DFT results

* monoclinic Ta$_{2}$Te$_{3}$ (tantalum telluride) [P2$_{1}$/m]: r2SCAN+rVV10 average QTAIM atomic volume of Ta 16.6 Å3, average QTAIM atomic volume of Te 32.7 Å3